We ran an NMR calculation (GIPAW in r²SCAN-L) on CaB2C2 [I4/mcm] and found that its span of ¹³C's shielding is 204.9 ppm.